Simulation summary

According to DFT-PBE, B2 Nd1 Ru2 (space group #70) has a shear modulus of 56 GPa and a Young's modulus of 152 GPa.

At the r2SCAN with independent particles and HSE06's gap, at long wavelengths level, Be1 K4 P2 (space group #166) (gap: HSE06, wavelength: 589, thickness: 500) shows a long-wave refractive index by independent particles of 2.11 and a long-wave birefringence by independent particles of 0.305.